First-principles data

Q: What does GFN1-xTB (tight binding) give for SnSi7 (P-43m) (remark: without LO-TO splitting)?
A: The ω_max(Γ) is 437 cm^-1.

Task: estimate the DFT-PBEsol result for BST 50/50 (Amm2) (remark: without LO-TO splitting).
Answer: ω_max(Γ) 718 cm^-1

Q: What does DFT-PBEsol give for Cd2GeSiO6 (R3) (+2.4% uniaxial strain along [0001]) (remark: without LO-TO splitting)?
A: The ω_max(Γ) is 705 cm^-1.

Q: What does DFT-PBEsol give for zirconium nitride fluoride (F-43m) (remark: without LO-TO splitting)?
A: The ω_max(Γ) is 521 cm^-1.

Task: estimate the SevenNet-l3i5 (machine-learned potential) result for TiLuSi2O7 (C2/c) (remark: without LO-TO splitting).
Answer: ω_max(Γ) 1127 cm^-1

Q: What does MACE-MPA-0 (machine-learned potential) give for BiAs3Se2Te4 (Imm2) (remark: without LO-TO splitting)?
A: The ω_max(Γ) is 156 cm^-1.

Q: What does EAM (force field) give for PdNi3 (Cmmm) (remark: without LO-TO splitting)?
A: The ω_max(Γ) is 277 cm^-1.

Q: What does DFT-PBEsol give for ordered Hg0.5Zn0.5Te (P-4m2) (remark: without LO-TO splitting)?
A: The ω_max(Γ) is 174 cm^-1.